{"compound": "ZrTi5N6(010) surface", "space_group": "C2/m, monoclinic", "system": "4.6 Å thin film", "method": "LDA", "density of states within about 0.2 eV of the Fermi level [states/eV per atom]": 0.493}
{"compound": "SrMgSe2", "space_group": "P4/mmm", "method": "PBEsol", "highest zone-centre vibration of the computed cell [cm⁻¹]": 207.5}
{"compound": "PtNiCu2", "space_group": "Cm, monoclinic", "method": "PBEsol", "shortest distance between two atoms [Å]": 2.532}
{"compound": "Nb2VSnO8", "space_group": "Imm2, orthorhombic", "method": "SevenNet-0 (machine-learned potential)", "remark": "doubtful: the cell and its end members may not have kept one structure", "energy of mixing from VSn3O8 and Nb3VO8 in the Immm structure [meV/atom]": -22.33}
{"compound": "As2S3", "space_group": "P-1, triclinic", "system": "ultrathin sheet, 2L", "method": "PET-OMAD-S+D3(BJ) (machine-learned potential)", "cleavage energy [J/m2]": 0.56}
{"compound": "MnNiZn2", "space_group": "P4/mmm", "system": "(110) surface, 7.4 Å film", "method": "LDA", "density of states within about 0.2 eV of the Fermi level [states/eV per atom]": 0.727, "spin polarisation near the Fermi level [%]": -32.87, "largest spin moment on one atom [μB]": 2.905}
{"compound": "BaCa2S3(11-20) surface", "space_group": "P-3m1, trigonal", "system": "8.3 Å thin film", "method": "PBE+D3(BJ)", "electron affinity [eV]": 2.03}
{"compound": "ordered In0.5Al0.5P", "space_group": "P3m1, trigonal", "system": "lead substituting for indium (PbIn), x_Pb = 11.1%", "method": "HSEsol", "theoretical widest gap near the Fermi level [eV]": 0.740, "theoretical gap between filled and empty levels [eV]": 0.348, "net spin moment of the cell [μB]": 1, "largest spin moment on one atom [μB]": 0.119, "experiment": "In0.5Al0.5P (alloy, F-43m): smallest direct gap = 2.61 eV (film, 6e+17 carriers per cm³, p-type cladding layer in laser structure, photoreflectance)"}
{"compound": "TaW3Ge4Si4", "space_group": "Cm, monoclinic", "method": "LAK", "remark": "doubtful: it includes the strain energy of another functional's geometry", "energy of mixing from WGeSi and TaGeSi in the Cm structure [meV/atom]": -1.722}
{"compound": "ordered ScSb3Se0.5S0.5Te5", "system": "ultrathin sheet", "method": "PBEsol", "mean distance to the nearest neighbour [Å]": 2.828, "height between the outermost atoms [Å]": 7.412, "lattice constant a [Å]": 7.383, "lattice constant b [Å]": 8.152, "mean distance from Se to its 3 nearest neighbours [Å]": 2.786, "mean distance from S to its 3 nearest neighbours [Å]": 2.641}
{"compound": "CaPd2As2(100) surface", "space_group": "I4/mmm, tetragonal", "system": "8.7 Å thin film", "method": "revPBE", "work function [eV]": 3.79}
{"compound": "WVS4", "space_group": "C2/m, monoclinic", "system": "ultrathin sheet, 2L", "method": "optB88-vdW", "density of states within about 0.2 eV of the Fermi level [states/eV per atom]": 0.517}
{"compound": "LiSb", "space_group": "P4/mmm", "system": "neutral Sb vacancy, 32-atom cell", "method": "rSCAN", "remark": "doubtful", "density of states within about 0.4 eV of the Fermi level [states/eV per atom]": 0.284}
{"compound": "Sn3Ge2Si", "space_group": "P3m1, trigonal", "method": "SevenNet-l3i5 (machine-learned potential)", "bulk modulus [GPa]": 55}
{"compound": "SnGeSiN4", "space_group": "Pm, monoclinic", "method": "PBEsol", "bulk modulus [GPa]": 134}
{"compound": "zinc-blende Si0.5Ge0.5(110) surface", "system": "9.8 Å film with H-terminated surfaces", "method": "HSE06@PBE", "theoretical band gap [eV]": 1.67, "experiment": "Si0.5Ge0.5 (alloy, amorphous): optical gap = 1.45 eV (film, hydrogenated a-Si,Ge:H, about 50 at.% Ge, glow discharge, Tauc plot)"}